DFT results

PBEsol ΔSCF on r²SCAN+rVV10 geometries gives a surface Si atom (bonded to 4 Si; 2.8 Å below the surface's top heavy atom; one of 8 alike) of OH- and H-passivated Si(100)-2×1 (one of each per dimer, OH lining one side of the row and H the other) a Si 2p3/2 XPS binding energy on the vacuum scale with single-line experimental calibration of 103.64 eV and a ΔEB(Si 2p3/2) relative to the substrate line of -0.07 eV.